First-principles data

* tetragonal Ba2Zn4GaSn3 (P-4m2): DFT (r2SCAN) real part of the dielectric function at 633 nm 6.5, dielectric loss factor ε″ at 633 nm wavelength 21
* tetragonal MgCuSn2As4 (I-4): r²SCAN+rVV10 real part of the dielectric function at 633 nm 8.6, dielectric loss factor ε″ at 633 nm wavelength 8.8
* rhombohedral Ba2Ag6ZnGa (R-3m): DFT (r2SCAN) real part of the dielectric function at 633 nm -11, dielectric loss factor ε″ at 633 nm wavelength 15
* orthorhombic Sr6Mg5In (Cmmm): DFT (r2SCAN) real part of the dielectric function at 633 nm -6.5, dielectric loss factor ε″ at 633 nm wavelength 13
* HfTiPt2 (Amm2): DFT (r2SCAN) real part of the dielectric function at 633 nm -1.4, dielectric loss factor ε″ at 633 nm wavelength 22
* monoclinic Hf3Zr2Bi2 (C2/m): DFT (r2SCAN) real part of the dielectric function at 633 nm 4.6, dielectric loss factor ε″ at 633 nm wavelength 19
* MgPdCuGa (F-43m): DFT (r2SCAN) real part of the dielectric function at 633 nm -8.9, dielectric loss factor ε″ at 633 nm wavelength 1.4
* hexagonal Ni6Si2P (P-62m): DFT (r2SCAN) real part of the dielectric function at 633 nm -3.7, dielectric loss factor ε″ at 633 nm wavelength 26
* Y2Mg3In4 (Cmce): DFT (r2SCAN) real part of the dielectric function at 633 nm -6.0, dielectric loss factor ε″ at 633 nm wavelength 22
* GdRuGa3 (Pm-3m): DFT (r2SCAN) real part of the dielectric function at 633 nm 4.0, dielectric loss factor ε″ at 633 nm wavelength 21
* orthorhombic Pd5PtSb2 (Pbam): DFT (r2SCAN) real part of the dielectric function at 633 nm 5.1, dielectric loss factor ε″ at 633 nm wavelength 38
* cubic Sc4CuAg (F-43m): DFT (r2SCAN) real part of the dielectric function at 633 nm -1.4, dielectric loss factor ε″ at 633 nm wavelength 23
* tetragonal ScVP (P4/nmm): DFT (r2SCAN) real part of the dielectric function at 633 nm 1.3, dielectric loss factor ε″ at 633 nm wavelength 18
* orthorhombic Hf3Pd2Si3 (Cmcm): DFT (r2SCAN) real part of the dielectric function at 633 nm 3.7, dielectric loss factor ε″ at 633 nm wavelength 22
* monoclinic Mg2PtSi2 (C2/m): DFT (r2SCAN) real part of the dielectric function at 633 nm 5.1, dielectric loss factor ε″ at 633 nm wavelength 16
* tetragonal Zr4NiPd (P4/mcc): DFT (r2SCAN) real part of the dielectric function at 633 nm -9.0, dielectric loss factor ε″ at 633 nm wavelength 22
* tetragonal Mg2Zr2CuAgAu2 (P-4m2): DFT (r2SCAN) real part of the dielectric function at 633 nm -0.09, dielectric loss factor ε″ at 633 nm wavelength 14
* hexagonal BaMn3Ge2 (P63/mmc): DFT (r2SCAN) real part of the dielectric function at 633 nm 3.9, dielectric loss factor ε″ at 633 nm wavelength 11
* tetragonal RhPt8 (I4/mmm): DFT (r2SCAN) real part of the dielectric function at 633 nm -22, dielectric loss factor ε″ at 633 nm wavelength 25
* Zr6CoNi (I4/mmm): DFT (r2SCAN) real part of the dielectric function at 633 nm -7.7, dielectric loss factor ε″ at 633 nm wavelength 23
* monoclinic Ca3Ni2Ga4 (C2/m): DFT (r2SCAN) real part of the dielectric function at 633 nm -8.2, dielectric loss factor ε″ at 633 nm wavelength 19
* cubic ordered Hf0.25Ti0.75N (Pm-3m): DFT (r2SCAN) real part of the dielectric function at 633 nm -9.1, dielectric loss factor ε″ at 633 nm wavelength 2.1
* tetragonal Ti3Mn2Ag (P4/mmm): DFT (r2SCAN) real part of the dielectric function at 633 nm 16, dielectric loss factor ε″ at 633 nm wavelength 28
* orthorhombic ScZnGe (Pnma): DFT (r2SCAN) real part of the dielectric function at 633 nm 3.5, dielectric loss factor ε″ at 633 nm wavelength 20
* monoclinic Pt2Cu3Ga (C2/c): DFT (r2SCAN) real part of the dielectric function at 633 nm -6.7, dielectric loss factor ε″ at 633 nm wavelength 19
* ZrTiMoRh (P4mm): DFT (r2SCAN) real part of the dielectric function at 633 nm 0.18, dielectric loss factor ε″ at 633 nm wavelength 27
* orthorhombic BaPdGe2 (Cmcm): DFT (r2SCAN) real part of the dielectric function at 633 nm -1.8, dielectric loss factor ε″ at 633 nm wavelength 12
* hexagonal AlHf4N3 (P63/mmc): DFT (r2SCAN) real part of the dielectric function at 633 nm -2.7, dielectric loss factor ε″ at 633 nm wavelength 29
* tetragonal LaNiRhSi2 (P4/nmm): DFT (r2SCAN) real part of the dielectric function at 633 nm 3.6, dielectric loss factor ε″ at 633 nm wavelength 14
* tetragonal Sc5Ru4In (P4/mmm): DFT (r2SCAN) real part of the dielectric function at 633 nm 5.3, dielectric loss factor ε″ at 633 nm wavelength 13
* Ba2IrPt3Sn4 (P-4m2): DFT (r2SCAN) real part of the dielectric function at 633 nm -7.9, dielectric loss factor ε″ at 633 nm wavelength 13
* tetragonal Sc10C3Sb4 (I4/mmm): DFT (r2SCAN) real part of the dielectric function at 633 nm 4.0, dielectric loss factor ε″ at 633 nm wavelength 6.8